Computed values

r2SCAN gives Te at the P position in SrGaP (Pnma, #62) (substituted fraction x = 1/8) (remark: doubtful) a substitution energy of 0.34 eV.
HSE06 predicts that a neutral missing Mg atom (site 2 of 2) in Mg<sub>3</sub>Cd<sub>4</sub>ZnO<sub>8</sub> (Pmm2, #25) (32-atom cell, μ<sub>i</sub> = μ<sub>i</sub>(pure element)) (remark: doubtful: it includes the strain energy of another functional's geometry) has a formation energy of 8.56 eV.
r2SCAN+rVV10 gives a (110)-oriented surface of Heusler ScNi<sub>2</sub>Ga (8.4 Å slab) a density of states within about 0.2 eV of the Fermi level of 0.637 states/eV per atom.
r2SCAN+D3(BJ)-ATM predicts that a (010)-oriented surface of In<sub>3</sub>Ga<sub>2</sub>P<sub>4</sub>Sb (Cm, #8) (4.1 Å slab) has an electron affinity of 3.53 eV.
vdW-DF3-opt2 predicts that the neutral B interstitial in Y<sub>3</sub>AsS<sub>2</sub> (Immm, #71) (30 atoms per supercell) has a density of states within about 0.4 eV of the Fermi level of 0.366 states/eV per atom.
LAK gives Ir at the Zr position (8-fold site) in D88 Zr<sub>5</sub>Si<sub>3</sub> (substituted fraction x = 1/20) a density of states within about 0.4 eV of the Fermi level of 0.537 states/eV per atom.
HSE06 predicts that a neutral Pd antisite on the La site in La<sub>2</sub>PdZnO<sub>6</sub> (R-3, #148) (30 atoms per supercell) has a computed widest gap near the Fermi level of 2.136 eV, a computed gap between filled and empty levels of 2.136 eV, a net spin moment of the cell of 1 μB and a largest spin moment on one atom of 0.585 μB.
HSE06 gives a neutral W antisite on the Al site (next to 9 Al and 3 W) in WAl<sub>5</sub> (P-1, #2) (36 atoms per supercell) a density of states within about 0.4 eV of the Fermi level of 0.207 states/eV per atom.